Computed values

Within r2SCAN on HSE06 geometries, a nearest-neighbor Li_{Mg}–V_{Mg} pair in B1 magnesium oxide (charge -1, spin 1, about C2v symmetry, nucleus: Mg with 6 O at 2.03 to 2.15 Å, 2.1 Å from the atom with the most spin, mean of 2 alike) is found to have a ²⁵Mg nuclear quadrupole coupling constant of -1.91 MHz and a Voronoi spin population of the atom of -0.005 electrons.